Calculated properties

crystal; symmetry; method; first-step mass uptake from ice [%]
GaAlO3; R32; r2SCAN; 6.2